binary-encounter-Bethe (BEB) theory on Hartree-Fock orbitals with an ωB97M-V threshold gives gaseous BOF2 (name: difluorooxoboron) (remark: this method missed its lab check) a peak total electron-impact ionization cross section of 4.31 Å².
HSE06 gives the complex formed by a Mg substitutional on Zn and an Ag substitutional on Zn in zincite (ZnO) (charge 0, spin 1/2, about C1 symmetry, nucleus: Mg with 4 O at 1.92 to 1.96 Å, part of the defect, 3.37 Å from the atom with the most spin) (remark: the isotropic part lacks core polarization) a principal ²⁵Mg hyperfine value (smallest in size) of 0.41 MHz, a principal ²⁵Mg hyperfine value (middle in size) of 0.76 MHz and a principal ²⁵Mg hyperfine value (largest in size) of 0.79 MHz.
r²SCAN on HSE06 geometries gives the complex formed by the H interstitial and a F substitutional on O in C-type Y2O3 (charge -1, spin 1/2, about C1 symmetry, nucleus: O with 4 Y at 2.22 to 2.28 Å, 4.02 Å from the atom with the most spin) (remark: in a test radical the isotropic part was over 25% off the all-electron value) an isotropic ¹⁷O hyperfine coupling a of -17.4 MHz and an axial ¹⁷O hyperfine coupling b (A∥ = a + 2b) of -3.87 MHz.
GGA-PBEsol gives Mn in place of Si at the (131) twin boundary in C54-phase TiSi2 (coverage of 1.37 solute atoms per nm², with c the longest axis and a the shortest) (remark: not checked against measurements) a segregation energy from the same sort of site in bulk TiSi2 (negative if bound) (most stable site) of -0.82 eV.
DD-PBE0 on HSE06 geometries predicts that the complex formed by a S substitutional on O and a Ba substitutional on Hf in monoclinic HfO2 (space group P21/c) (charge -1, spin 1/2, on the O site with 3 Hf at a mean 2.08 Å, about C1 symmetry, nucleus: Hf with 6 O at 2.00 to 2.22 Å and 1 S at 2.51 Å, 2.51 Å from the atom with the most spin) (remark: this charge is never the stable one) has a net spin on the atom (in its Voronoi cell) of 0.005 electrons.
transition-state theory on RPBE with r²SCAN+rVV10's prefactor gives an adsorbed Zr monomer at a type-B step (triangular microfacet) on Al(111) (remark: the same calculation in r2SCAN+rVV10 missed its lab check on barriers; the adatom is metastable, as it's lower once it enters or rearranges the surface; the prefactor is assumed, and may be tenfold off; only a scale, as the barrier is under 3 kT) a rate per path of hopping along the step's foot (400 °C) of 1.2e+11 s⁻¹.
RPBE ΔSCF on r²SCAN+rVV10 geometries gives a Co atom (in C5H5Co; bonded to 5 C, and to 3 Pt of the surface) of the adsorbed product of the step Co(C5H5)(CO)* → Co(C5H5)* + CO* (earlier: CoCp(CO)2 dissociates at its bond to CO) on bare (111)-oriented platinum surface (surface concentration Γ = 0.94 nm⁻²) (remark: not checked against measurements; the program warned about the relaxation's electronic state; the product may have lower forms; less sure for a transition metal in a compound) a core-level Co 2p3/2 binding-energy shift (relative to Co bonded to 7 C in gaseous CoCp(CO)2, after adding the adsorbate-free surface's work function) of -2.41 eV.
r²SCAN predicts that an In atom (bonded to 5 O; to 6 O without the defect; 3.55 Å from the defect) at an O vacancy (charge +2; the missing O was bonded to 3 In and 1 Zn; nearest metals In at 2.2 Å, In at 2.3 Å, Zn at 2.7 Å, In at 2.7 Å and In at 3.4 Å) in amorphous In-Zn-O with In:Zn = 5:1 (remark: such values missed their lab check, which had only other elements; a learned potential made the glass; the sign means little, as η is near 1) has a quadrupole coupling C_Q of ¹¹⁵In of -276 MHz and a field-gradient asymmetry η of 0.99.
PBE0-D3(BJ)/SMD//B3LYP-D4 predicts that HF-mediated Ga–As bond scission in the GaAs model cluster Ga(OH)2(H2O)-AsH2 in water (microsolvated by 6 additional H2O, etchant at 1 M, associative route (new group binds the metal first), not the lowest identified) (remark: this method missed its lab check; the metal has fewer neighbors than in many solids, so may react far more easily than its film; the metal may hold too few waters; ωB97M-V's barriers on metals are below measured ones) has a Gibbs energy barrier at 25 °C (largest rise from the reactants or any minimum reached first) of 86.2 kJ/mol.
HSE06 gives a Pt substitutional on Al in α-Al2O3 (space group R-3c) (total magnetic moment 1 μB for q = 0 and 2 μB for q = -1) a transition level above valence band (0/-1) of 4.76 eV and a transition level below conduction band (0/-1) of 3.35 eV.
HISS gives an N vacancy with added 2 H near the interface of Si3N4 on Si(001) (0.3 Å into the amorphous Si3N4 from interface 1) (remark: one site in one model; a metastable level in HSE06; the passivant doesn't stay bonded at the defect; the same calculation in HSE06 missed its lab check) a transition level above valence band of Si (+3/+2) of 0.03 eV.
GGA-PBEsol gives the band of the O-H stretch of hydrogen-bonded OH bonded to Hf (mixed with the O-H stretch of weakly hydrogen-bonded OH bonded to Si; one mode per cell) at the reacting site after the step O-HfBr3* + H2O → O-HfBr2(OH)* + HBr (earlier: HfBr4 binds at O-H and loses Br as HBr) on (101) surface of α-cristobalite SiO2 with 4.9 Q³ silanols/nm² (1.6 nm² surface cell) (remark: not checked against measurements; the product may have lower forms; rough, from few k-points) an infrared intensity (per cell, summed over both in-plane directions) of 1900 km/mol.
LAK on r²SCAN geometries predicts that a Ga atom (bonded to 4 O; to 5 O without the defect; 2.65 Å from the defect) at an O vacancy with one H 3.2 Å away (charge -1; as H on metal; the missing O was bonded to 3 In and 1 Ga; the metals nearest to the vacant site are Ga at 1.7 Å, In at 1.8 Å, In at 2.5 Å, Ga at 3.6 Å and Ga at 3.7 Å) in amorphous In-Ga-O with In:Ga = 1:1 (remark: such values missed their lab check; a learned potential made the glass; metals trap two of the electrons, and in HSE06 such forms are almost never as stable as charge +1) has a quadrupole coupling C_Q of ⁷¹Ga of 26.7 MHz.
transition-state theory on HSE06-D3(BJ)//r²SCAN+rVV10 gives the reaction AsH3(g) + Cl* → AsH2* + HCl(g) (exchange with a surface group; the molecule's H atom bonds to the surface group's Cl atom, and the rest of the molecule stays on the surface) at a surface Ga atom on otherwise clean GaP(001)-(2×4) with mixed dimers (next to one H-capped P atom, supercell area 2.36 nm²) (remark: not checked against measurements; the barrier may be largely the molecule's release from another site; the products lie above the transition state) a log10 of the rate of crossing the barrier in s⁻¹ (from the gas at 1 Torr, per free site, 400 °C) of -0.1, a log10 of the rate of crossing the barrier in s⁻¹ (from the gas at 1 Torr, per free site, 550 °C) of 0.4, a log10 of the rate of crossing the barrier in s⁻¹ (from the gas at 1 Torr, per free site, 700 °C) of 0.7, a log10 of the rate constant of crossing the barrier in s⁻¹ (from the adsorbed state, 400 °C) of 2.9, a log10 of the rate constant of crossing the barrier in s⁻¹ (from the adsorbed state, 550 °C) of 4.6 and a log10 of the rate constant of crossing the barrier in s⁻¹ (from the adsorbed state, 700 °C) of 5.7.
r²SCAN gives antipolar orthorhombic (Pbca) ZrO2 doped with 6.25 cat.% Ga, charge-compensated by oxygen vacancies on 1.56% of the O sites (in-plane lattice fixed to the polar phase's (001) plane at +1% biaxial strain, most stable orientation of this phase, one Zr30Ga2O63 special quasirandom structure) (remark: not checked against measurements) an energy relative to the polar Pca21 film of 10.2 meV per formula unit.
DD-RSH-CAM gives a Se substitutional on O in bromellite (BeO) a zero phonon line (electron capture at charge +1) of 8.12 eV, a relaxation energy (electron capture at charge +1) of 1.58 eV, a mean phonon energy (electron capture at charge +1) of 92 meV, a lower bound on the Huang Rhys factor (electron capture at charge +1) of 17.1, a classical barrier to nonradiative capture (electron capture at charge +1) of 6.79 eV and an emission peak if radiative (electron capture at charge +1) of 6.55 eV.
r²SCAN molecular dynamics gives the recoil ejection of SO2 from the surface of monolayer of MoS2, then modified (S replaced by 2 O: 2.9 per nm²) (kick along the outward normal to the group SO2 as a whole with ligands that it shared with its neighbours, which has 1 S-O and 1 O-Mo bonds to the surface and whose S lies 0.87 Å below the highest atom, 1.40 nm² cell at 0 K) (remark: not checked against measurements; may be off, as the trajectory didn't conserve energy well) an outward kinetic energy left to the SO2 once it has escaped (estimated after a recoil of 2.577 eV) of 0.31 eV.
RPBE gives a 4-atom Ta cluster on bare RuAl(110) (lowest form found, unreacted with the surface) (remark: the same calculation in r2SCAN+rVV10 missed its lab check) a binding energy per atom against isolated adatoms (positive if bound) of -0.04 eV, an energy to detach one atom as an isolated adatom of 0.13 eV, an energy per atom relative to the bulk metal of 0.80 eV, a binding energy per atom against free atoms (positive if bound) of 6.68 eV and an energy to split into adsorbed clusters of 2 and 2 atoms of 1.00 eV.
r²SCAN gives Cu self-diffusion along the coincidence interface of Cu(111) with N-terminated TiN(111) (surface cell ratio 4:3, misorientation 30°, ε1 = -2.4% and ε2 = -2.4% in TiN) (remark: this method missed its lab check; an idealized interface; may depend on the cell's width) a formation energy of the Cu self-interstitial of 2.93 eV.
r²SCAN predicts that interstitial Pd in a-SiN:H with 20 at.% H (in charge state +2, EF = (E_VBM + E_CBM)/2, averaged over the most favourable site per cell) (remark: not checked against measurements; the glass is a bond-switching model; the guest binds to a flaw of the glass in some cells) has a solution energy (against bulk Pd) of 3.65 eV and a solution energy (against a free Pd atom) of -0.45 eV.
GGA-PBEsol predicts that an ordered alloy with Bi on 1 of 16 Cu sites in Cu (space group Fm-3m) (neutral Cu15Bi cell of symmetry Im-3m, in tension along [110], other stresses relaxed) (remark: not checked against measurements; earlier instabilities weren't tested) has an ideal tensile strength (first peak of the true stress) of 3.64 GPa, an engineering tensile strain at the peak stress of 6.8 % and a change in the ideal tensile strength from the pure host's of -35.9 %.
r²SCAN-D4//ωB97X-D3(BJ) predicts that MoI4 + CH3OH → Mo(CH3O)I3 + HI (gas-phase protonolysis) (remark: the same calculation in ωB97M-V missed its lab check on activation energies) has an activation enthalpy at 298 K (from separated reactants, triplet path) of 24.2 kJ/mol.
DD-r²SCAN + one-dimensional multiphonon theory with HSE06 coupling predicts that a Co substitutional on Ti in tetragonal SrTiO3 (space group I4/mcm) (total magnetic moment 2 μB for q = +1 and 1 μB for q = 0) (remark: the same atoms are lower as another defect; the spin is unsure; depends on the cell's size; may include a distortion of the host itself; such values missed their lab check badly, and real capture can be far faster) has a direct multiphonon capture cross-section at 300 K (hole capture at charge 0) of 1.6e-15 cm².
ωB97X-D3(BJ) gives the gas-phase formation of MoO2(SiHCl2)I and HI from MoO2I2 and SiH2Cl2 by silylation an activation entropy at 298 K and 1 bar (from separated reactants, singlet path) of -163.9 J/(mol K) and a zero-point contribution to the activation enthalpy (from separated reactants, singlet path) of -6.5 kJ/mol.
harmonic transition-state theory on r²SCAN+rVV10//rev-vdW-DF2 predicts that Ti(CH3)Cl3* → Ti(CH2)Cl3* + H* over Al-terminated Al3Ti(110) in the presence of 7.1 CH3 per nm² (supercell area of 1.4 nm²) (remark: the same calculation in rev-vdW-DF2 missed its lab check on clean surfaces' barriers; the layer has a lower arrangement that the search missed; the layer rearranges into a higher form than its reference, and a lower one may exist; the search may have missed a lower arrangement of the layer; the layer is metastable; a lower path may have been missed; may be too fast, as any rise to the separated fragments isn't counted) has a log10 of the reaction probability per collision from the gas (300 °C, if the layer doesn't block it) of -17.4.
rev-vdW-DF2 gives the band of the N-H stretch of weakly hydrogen-bonded NH2 bonded to Si (one mode per cell) at the reacting site before the step N-HfCl2(NH2)* + NH3 → N-HfCl(NH2)2* + HCl (earlier: HfCl4 binds at N-H and loses Cl as HCl, then NH3 replaces the grafted group's Cl with NH2, releasing HCl) on β-Si3N4(0001) with 6.0 NH2 and 6.0 NH per nm² (1.5 nm² cell) (remark: not checked against measurements) an infrared intensity (per cell, field normal to the surface) of 16 km/mol.
RPBE//rev-vdW-DF2 predicts that the reaction Co(iPr-amd)2(g) + 2 SiH3CH3(g) → CoSi2(s) + 2 HiPr-amd(g) + C2H4(g) + 3 H2(g) (HiPr-amd: N,N'-diisopropylacetamidine, iPr-amd: N,N'-diisopropylacetamidinate) (remark: this method missed its lab check, putting depositions too far uphill) has an electronic reaction energy of -1.42 eV, a reaction free energy with each gas at 1 bar (200 °C) of -3.32 eV, a reaction free energy with each gas at 1 bar (300 °C) of -3.69 eV and a reaction free energy with each gas at 1 bar (400 °C) of -4.07 eV.
rev-vdW-DF2 gives solid Sn(C7H5O2)2(Me)2 (C7H5O2 has SMILES O=c1cccccc1[O-]) (molecular crystal, sp. gr. P21/c, Z(primitive) = 4) (remark: this method missed its lab check on differences between like compounds) a change in zero-point energy on sublimation of -4.7 kJ/mol.
r²SCAN predicts that a Ga atom (with a share of the trapped electrons; neighbours O at 1.86, 1.88 and 1.90 Å; nearest metal Ga at 2.40 Å; 2.78 Å from the defect) at interstitial H (charge -1; as a hydroxyl; nearest metals Ga at 2.5 Å, Ga at 2.8 Å, Ga at 2.8 Å, Ga at 2.8 Å and Zn at 3.2 Å) in amorphous Ga-Zn-O with Ga:Zn = 5:1 (remark: not checked against measurements; a learned potential made the glass; metals trap two of the electrons; without the cell's charged background, about 0.2 eV higher per unit of positive charge; with the core hole its sign may differ) has an initial-state Ga 1s binding-energy shift (relative to its element's mean in the defect-free film) of -0.32 eV and an initial-state Ga 1s binding-energy shift (relative to the same atom without the defect) of 0.06 eV.
PBEsol ΔSCF on r²SCAN geometries predicts that a tungsten–sulfur divacancy in 2H-WS2 (space group P63/mmc) (2H polytype, at the measured lattice, charge -2, atom: W with 5 S at 2.27 to 2.40 Å, 2.4 Å from the defect) (remark: such values missed their lab check, which had only other elements; the ground state's spin is unsure) has a core-level W 4f binding-energy shift (relative to the perfect crystal) of -1.19 eV.
harmonic transition-state theory on rev-vdW-DF2 gives the formation of SiH3SiH2* and H* from Si2H6* on the Ni/Si-terminated NiSi(111) slab with Cl preadsorbed at an areal density of 6.9 nm⁻² (supercell area of 1.16 nm²) (remark: this method missed its lab check on clean surfaces' barriers; the surface itself rearranges; any barrier to entering the layer is left out) a log10 of the reaction probability per collision from the gas (300 °C, if the layer doesn't block it) of -2.2.
ωB97M-V/SMD//B3LYP-D4 gives the oxidation of the Ge–Ge bond in the germanium cluster model Ge(GeH3)2(OH)–GeH3 by ClO⁻ in aqueous solution (3 additional explicit waters, etchant concentration 1 mol L⁻¹, via a stepwise oxidation mechanism, not the lowest route located) (remark: this method missed its lab check; rough, as a constrained structure stands in for a saddle; only the oxidant's O transfer was searched, and its Cl transfer may be much faster; ωB97M-V's barriers for Ge and SiGe are far above those from measured etch rates) a Gibbs energy barrier at 25 °C (largest rise from the reactants or any minimum reached first) of 96.5 kJ/mol.